DFT results

We ran HSE06-D3(BJ)//r²SCAN+rVV10 on the etch step (*O)3Si(NH2) + HF(g) + H2O(g) → (*O)3SiF + H2O(g) + NH3(g) (HF replacing NH2, with H2O as the proton's relay) on α-cristobalite SiO2 cut along the (101) plane and hydroxylated to 4.9 Q³ Si–OH groups per nm² (1.63 nm² cell) (remark: not checked against measurements; a proton is already shared or passed in the adsorbed state; other bonds change too) and found that its coadsorption energy E_coads of both reactant molecules (negative = bound) is -1.55 eV.